| formula | space group | case | theory | remark | result |
|---|---|---|---|---|---|
| wurtzite GaN co-doped with Mg (8.33% of cation sites) and Zr (8.33% of cation sites) | - | stress-free, one quasi-random Ga40Mg4Zr4N48 cell | r2SCAN+rVV10 | - | average Z*_Born(N) for directions perpendicular to c -2.69 e; mean Z*zz of N (z ∥ c) -2.86 e |
| (CH3)2NNH2* → CH3N(CH3)NH* + H* on Hf/N-terminated HfN(100) | - | - | RPBE//rev-vdW-DF2 | not checked against measurements; the program warned about an electronic state | reaction energy for separately adsorbed reactants and products -1.01 eV |
| (010) surface of fluorinated β-Ga2O3, 11.6 F atoms/nm² | - | ligand transfer F* + GeCl4 → Cl* + GeFCl3, which hands Cl to a top Ga atom (originally bonded to 3 F and 2 O), 1.37 nm² cell | RPBE//r2SCAN+rVV10 | r2SCAN+rVV10 missed its lab check on barriers; the ligand ends on another atom; the surface is metastable, as it has a lower form | overall barrier height with desorption, max(Ej − Ei) for state j after state i 0.91 eV |
| clean GaN (11-20) | - | reaction Zn (adatom) + Ga (top layer) → Zn (top layer) + Ga (adatom) (an adatom's exchange into the top layer), 1.14 nm² cell | r2SCAN+rVV10 | not checked against measurements | activation barrier 1.84 eV; backward reaction barrier 1.47 eV |
| AlN | P6_3mc | cleavage through a sheet of In on Al sites in the (10-10) plane, wurtzite structure, 1.62 In per nm² or 1 per 4 primitive cells of the plane, neutral cell, cut between atomic planes 1.79 Å apart, with Al and N outermost on both sides | r²SCAN | - | decohesion energy for complete rigid separation 5.763 J/m^2 |
| surface step Al(Me-amd)(C2H5)* → Al(C2H5)* + Me-amd* on the Al/Co-terminated CoAl(110) surface | - | Me-amd: N,N'-dimethylacetamidinate | rev-vdW-DF2 | this method puts whole depositions too far uphill | reaction energy for separately adsorbed reactants and products -0.19 eV |
| fluorine substituting for oxygen in amorphous indium gallium zinc oxide (In:Ga:Zn = 3:2:1) | - | at an O site originally bonded to Ga at 1.89 Å, Zn at 1.94 Å, In at 2.18 Å, In at 2.49 Å, Fermi level at the conduction band minimum, against ½F2 and ½O2 | HSE06 (relaxed in HSE06) | a learned potential made the glass; not checked against measurements; one site in one model | formation energy in charge state +1 -0.74 eV |
| [PtCl2(H2O)2] = [PtCl2(OH)(H2O)]⁻ + H⁺ in aqueous solution | - | - | r2SCAN-D4/SMD//B3LYP-D4 with 12 explicit outer waters | the same calculation in ωB97M-V/SMD missed its lab check; the method's mean absolute error on like measurements is 2.6 log units | pK_a at 25 °C 3.1 |
| bare W(110) | - | ordered monolayer of the phosphonic acid C10H6F17O3P (R-PO(OH)2 → RPO3H* + ½ H2, R = 1H,1H,2H,2H-perfluorodecyl), 2.83 molecules per nm², 1 per cell | rev-vdW-DF2 | this kind of calculation missed its lab check | monolayer height, measured from the uncoated surface's highest atom to the molecules' highest atom with H omitted 13.2 Å |
| bare TiN(100) slab | - | imidazole adsorbed, 1.16 nm² cell | r2SCAN+rVV10 | not checked against measurements; its electronic state is in doubt | adsorption energy for molecular (undissociated) adsorption, negative if favorable -1.14 eV |
| 4H-SiC | - | point defect V(Si), 4H polytype, charge -1, spin 3/2, on the hexagonal site of Si, about C3v symmetry, nucleus: C with 4 Si at 1.88 to 1.91 Å, 2.96 Å from the atom with the most spin, mean of 6 alike | DD-PBE0 on HSE06 geometries | - | isotropic HFCC for ¹³C 4.14 MHz; dipolar part of the ¹³C hyperfine interaction, (A∥ − A_iso)/2 1.40 MHz; site spin magnetisation (Voronoi-cell integration) 0.036 electrons |
| bare C54-TiSi2(001) | - | O atom (bonded to H and C, and to Ti of the surface) of intact adsorbed acetic acid, coverage 0.64 per nm² | PBEsol ΔSCF on r2SCAN+rVV10 geometries | not checked against measurements; the thin slab distorts; the surface is metastable, as it has a lower form | O 1s core-electron binding energy shift (ΔCEBE) from the O with bonded neighbours H and C in AcOH vapour, once the pre-adsorption work function is added to the surface value -2.42 eV |
| Al | Fm-3m | in uniaxial strain normal to (100), lateral lattice held | r²SCAN | - | true stress in tension at 18% strain 13.4 GPa; true stress in tension at 21% strain 14.0 GPa |
| electron-impact cracking of CuCl(N2) gas to Cu(N2)⁺ + Cl + 2e⁻ | - | - | r2SCAN-D4//ωB97X-D3(BJ) | not checked against measurements | thermochemical reaction threshold ΔE(0 K) 12.13 eV |
| clean Si(001)-2×1 | - | reaction Ge2H6(g) → Ge2H5* + H* (dissociative adsorption) at neighbouring atoms of two dimers in one row (bare Ge and bare Ge), 2.36 nm² cell | HSE06-D3(BJ)//r2SCAN+rVV10 | r2SCAN+rVV10 missed its lab check on barriers | transition-state energy relative to the adsorbed state 0.40 eV; apparent barrier referenced to separated reactants -0.40 eV; backward reaction barrier 1.56 eV |
| (10-11) Ni2Al3 surface | P-3m1 | outer planes as cut: Ni/Ni/Al/Al2 at depths of 0.0/0.1/1.4/1.5 Å, axes: 4.0 × 4.0 × 4.9 Å | r2SCAN+rVV10//rev-vdW-DF2 | not checked against measurements | surface formation energy (at mid-range chemical potentials) 3.42 J/m^2 |
| bare monoclinic HfO2(-111) | - | C atom (in C6H16NSi; bonded to 3 H and C; one of 4 alike) of reacted SiH3(NiPr2) (split into C6H16NSi (on O) and H (on Hf)), coverage 0.76 per nm² | PBEsol ΔSCF on r2SCAN+rVV10 geometries | its lab check passed, but had no case like this; other products may be lower | C 1s binding energy (referenced to the vacuum level of the adsorbate-free surface, calibrated to one measured line) 290.02 eV |
| In/Ta-codoped HfO2 in the antipolar Pbca phase, 3.12 cation% In and 3.12 cation% Ta | - | stress-free, one quasi-random Hf30InTaO64 cell | r2SCAN+rVV10 | not checked against measurements | shortest pseudocubic lattice parameter 4.990 Å; length of the middle pseudocubic axis 5.048 Å; longest edge of the pseudocubic cell 5.218 Å |
| an O vacancy holding two H in amorphous In-Ga-Zn oxide (In:Ga:Zn = 1:3:6) | - | mean over sites | HSE06 (relaxed in HSE06) + transition-state theory with r2SCAN prefactors | a learned potential made the glass; not checked against measurements | lg(k/s⁻¹) for the lowest-barrier H jump from metal to metal at 100 °C in charge state 0 2.7; lg(k/s⁻¹) for the lowest-barrier H jump from metal to metal at 250 °C in charge state 0 5.7; lg(k/s⁻¹) for the lowest-barrier H jump from metal to metal at 400 °C in charge state 0 7.4 |
| monoclinic ZrO2 | P2_1/c | point defect Ag(Zr), in its lowest form at each charge | r²SCAN | not checked against measurements | (2-/3-) triple acceptor level above the valence band 2.22 eV; pressure derivative of the (-2/-3) level position above the valence-band maximum 36 meV/GPa; d(EC − ET)/dp, -2/-3 level -35 meV/GPa |
| ligand redistribution PtCl2(CO)2(g) + AlI3(g) → PtClI(CO)2(g) + AlClI2(g) | - | - | transition-state theory with Eckart tunneling on PW6B95-D3(BJ)//ωB97X-D3(BJ) | not checked against measurements; overstated, as the saddle lies below the reactants | log10(k∞/cm³ molecule⁻¹ s⁻¹) at 100 °C -9.8; log10(k∞/cm³ molecule⁻¹ s⁻¹) at 200 °C -9.8; log10(k∞/cm³ molecule⁻¹ s⁻¹) at 300 °C -10.1; log10(k∞/cm³ molecule⁻¹ s⁻¹) at 400 °C -10.8 |
| thermal ALD of Mo on Mo(110) from MoO2Br2, then H2 | - | doses: 10 Pa for 2 s then 100 Pa for 10 s, with 5 s purges | a mean-field microkinetic model on rev-vdW-DF2 (worse than guessing on published processes) | this model missed its lab check; saturation is unsure, as dense layers rebuild the surface; no growth of Mo, with solid MoO2 favoured; that may be false, as this functional puts deposition too far uphill | net Mo GPC at 300 °C 0.00 atoms/nm²; net Mo GPC at 400 °C 0.00 atoms/nm² |
| Ag | Fm-3m | F trapped at a vacancy, F next to 12 Ag | RPBE on rescaled r2SCAN geometries | not checked against measurements; it has a very soft mode at the vacancy, so its vibrations are rough | Eb(F–vacancy) for interstitial F (positive = bound, incl. r²SCAN ZPE) 1.14 eV |
| the gas-phase dissociation RuCpH → RuCp + H | - | - | B2GP-PLYP-D3(BJ)//ωB97X-D3(BJ) | not checked against measurements | bond strength (BDE, 0 K) 3.17 eV |
| NiAl | Pm-3m | point defect Co(Al) | r²SCAN | - | relaxation volume V_rel calculated with a supercell of 216 lattice sites -1.1 Å³; nearest defect atom–Ni distance 2.48 Å; Bader charge of the Co defect atom 0.15 e; μ_Co of the defect atom (local, > 0 if aligned with the cell moment) 1.95 μ_B |
| Sc2BC2 | I4/mmm | r2SCAN structure | LAK + Boltzmann transport with a constant relaxation time | the same calculation in r2SCAN missed its lab check on Hall coefficients for a constant mean free path; a component's sign depends on the scattering that is assumed | low-field ordinary Hall constant at 295 K for a field applied along the a direction (positive if hole-like) -0.537 ×10⁻¹⁰ m³/C; low-field ordinary Hall coefficient RH at 295 K for B ∥ c -1.29 ×10⁻¹⁰ m³/C; ordinary Hall effect (OHE) coefficient averaged over orientations at 295 K (weak field, negative for electrons) -0.788 ×10⁻¹⁰ m³/C |
| h-BN | P63/mmc | vacancy of N next to interstitial H, at the measured lattice, charge -1, spin 1/2, about Cs symmetry, nucleus: B with 3 N at 1.42 to 1.46 Å, 2.62 Å from the atom with the most spin, mean of 2 alike | r2SCAN on HSE06 geometries | - | CQ(¹¹B) 3.62 MHz; site spin magnetisation (Voronoi-cell integration) 0.020 electrons |
| surface reaction cyclo[CCH2CH2CH(O)CHCH2CH2CH](ads) → cyclo[CCH(O)CH2CH2CCHCH2CH2](ads) + H(ads) on Rh(111) | - | - | r2SCAN+rVV10//rev-vdW-DF2 | the same calculation in rev-vdW-DF2 missed its lab check; the slab's lower magnetic state isn't used | forward barrier Ea,fwd, referenced to the adsorbed reactant 0.16 eV |
| ZnO | - | F(O)–V(Zn) complex, charge 0, spin 1/2, about C1 symmetry, nucleus: Zn with 4 O at 1.94 to 2.00 Å, 2.0 Å from the atom with the most spin, the higher in isotropic coupling's size of 2 such | PBEsol on HSE06 geometries | the isotropic part lacks core polarization | isotropic part of the zinc-67 hyperfine coupling -13.7 MHz; Zn-67 anisotropic HFCC A_dip (A∥ = A_iso + 2A_dip) -2.11 MHz |
| YCu2Si2 | I4/mmm | - | r²SCAN | - | a-axis lattice constant 3.963 Å; unit-cell edge length c 9.912 Å |
| CH3C(CH3)NC(CH3)O on Cu(111) | - | - | r2SCAN+rVV10//rev-vdW-DF2 | the same calculation in rev-vdW-DF2 missed its lab check on binding energies | harmonic Gibbs free energy of adsorption at 10 Pa and 200 °C 0.23 eV; harmonic Gibbs free energy of adsorption at 10 Pa and 300 °C 0.55 eV; harmonic Gibbs free energy of adsorption at 10 Pa and 400 °C 0.86 eV |
| gas-phase DEA pathway of Y(SH)3 with Y(SH)2⁻ as the ionic fragment and SH as the neutral fragment | - | - | r2SCAN-D4//ωB97X-D3(BJ) | not checked against measurements | thermochemical reaction threshold ΔE(0 K) 2.86 eV |